Formula & Symmetry & System & Theory & Remark & Result \\
\hline
Ta$_{3}$CS$_{2}$ & #38 & - & rVV10 & - & electronic density of states near the Fermi level (within about 0.4 eV) 0.492 states/eV per atom \\
Cd$_{4}$MgTe$_{5}$ & #119 & - & PBEsol & - & density 5.423 g/cm3; mean nearest-neighbor separation 2.804 Å; unit-cell parameter a 4.591 Å; c-axis lattice parameter 32.31 Å; average distance from the Te site to its 4 nearest neighbors 2.807 Å \\
HfSiC$_{2}$ & #186 & - & PBE & - & calculated minimum direct band gap 1.077 eV \\
BiSnSbTe$_{4}$ & - & sheet & r2SCAN & doubtful & EA 4.03 eV \\
Sn$_{4}$CdSSe$_{4}$ & #44 & on the lattice of CdZn4SSe4 & PBEsol & - & electronic density of states near the Fermi level (within about 0.2 eV) 0.320 states/eV per atom \\
wurtzite AlN & P63mc & +0.75% biaxial strain in the (0001) plane & PBE & - & out-of-plane strain normal to (0001) -0.419 % \\
MnInSr$_{2}$O$_{5}$F & #47 & - & r2SCAN & not the ground state; doubtful: it includes the strain energy of another functional's geometry & ΔH$_{f}$ -2.56 eV per atom \\
AlB$_{2}$P$_{2}$Sb & #156 & - & PBE+D3(BJ) & - & calculated bandgap 0.42 eV \\
MoW$_{2}$Si$_{6}$ & #12 & +1% biaxial strain in the (001) plane, other dimensions held & MACE-MPA-0 (machine-learned potential) & - & ΔE vs. the undeformed cell 5.737 meV atom⁻¹; mean in-plane stress (negative in compression) 6.630 GPa \\
Al$_{2}$SeS & #160 & - & optB88-vdW & without LO-TO splitting & highest-frequency Γ mode without LO–TO splitting 470 cm^-1 \\
Ge$_{3}$Si & #187 & +2% uniaxial strain along [0001], other dimensions held & GFN1-xTB (tight binding) & - & ΔE vs. the undeformed cell 3.845 meV atom⁻¹; stress along the uniaxial loading direction (positive for tension) 2.541 GPa \\
Rb2Ca2AsSb & P4mm & - & PBEsol+D3(BJ) & doubtful & reciprocal of the direction-averaged inverse hole effective mass 1.031 m₀ \\